We ran DFT-r2SCAN on rhombohedral Ba₃Pt₇Sn₂ [R-3m] and found that its R at λ = 450 nm is 47 %, its R at λ = 550 nm is 53 %, its R at λ = 633 nm is 59 % and its R at λ = 650 nm is 60 %.

We ran DFT-r2SCAN on YZr5N4 [C2/m] and found that its elastic tensor component C46 is -5.4 GPa.